tetragonal ordered Mg<sub>0.5</sub>Zn<sub>0.5</sub>S (I-42d, No. 122), ε_[110] = +2%, uniaxial
functional: PBEsol
volume: 21.0 Å³ per atom

trigonal WZrS<sub>2</sub>Se<sub>2</sub> (P3m1, No. 156)
functional: r2SCAN+rVV10
volume: 21.5 Å³ per atom

cubic Cs<sub>2</sub>NaZnF<sub>6</sub> (Fm-3m, No. 225), at 4 gigapascals
functional: HSEsol
volume: 14.9 Å³ per atom

ZnCrO4 (P2/c)
functional: PET-OMAD-S (machine-learned potential)
volume: 9.9 Å³ per atom

LiPbAs (P4/nmm)
functional: r2SCAN
volume: 22.1 Å³ per atom

CaRhZn (Imma)
functional: N12
volume: 17.8 Å³ per atom

monoclinic Pb<sub>4</sub>SSe<sub>2</sub>Te (C2/m, No. 12)
functional: HISS
volume: 29.6 Å³ per atom

InAlMo2O8 (P-3m1)
functional: SCAN
volume: 15.9 Å³ per atom